amorphous InGaZnO4, O atom (bonded to 1 In and 2 Ga; 3.96 Å from the defect) at interstitial H (charge -1; as H on metal; nearest metals Zn at 1.6 Å, In at 2.1 Å, Zn at 2.8 Å, In at 3.0 Å and Ga at 3.3 Å) / LAK on r²SCAN geometries (remark: such values missed their lab check; a learned potential made the glass; usually not the lowest form at this charge) / electric quadrupole coupling constant C_Q of the O-17 nucleus: -3.60 MHz